DFT results

Be4SeTe3 (P-4m2) | PET-OMAD-S (machine-learned potential) | bulk modulus 63 GPa
PtRu (#123) | DFT (PBEsol) | density of states within about 0.2 eV of the Fermi level 1.337 states/eV per atom | mean Fermi velocity 4.848 10⁵ m/s
LuAlSi2O7 (C2) | DFT (PBEsol) | transverse speed of sound in a polycrystal 3.698 km/s | elastic Debye temperature 557.0 K
ordered ZnS₀.₅Se₀.₅ (#156), +1% biaxial strain in the (0001) plane | DFT (PBEsol) (remark: without LO-TO splitting) | top optical phonon 299 cm-1
Sr2CuSi (R3m), on the lattice of Sr2CuGa | DFT-LDA | density of states within about 0.2 eV of the Fermi level 0.858 states/eV per atom | largest spin moment on one atom 0.000 μB
Fe₂LaC₂ (#139), +3% biaxial strain in the (001) plane | MACE-MPA-0 (machine-learned potential) | volume 12.8 Å³/atom
ferroelectric LN (#161), +0.5% biaxial strain in the (11-20) plane | HSE06 hybrid DFT | lowest optical phonon at the zone centre (negative if imaginary) 152.6 cm⁻¹
Ni₂PdMn (#12) | r2SCAN+rVV10 | volume 12.3 Å³/atom